Calculated properties

A substitutional Ca impurity at the C site in 3C-silicon carbide (space group F-43m, No. 216) was studied in DFT-r2SCAN, where its r_min(Ca–Si), charge state q = +1 equals 2.44 Å, its magnitude of the Ca displacement from its lattice site for defect charge +1 equals 0.94 Å, its r_min(Ca–Si), charge state q = 0 equals 2.45 Å and its magnitude of the Ca displacement from its lattice site for defect charge 0 equals 0.93 Å.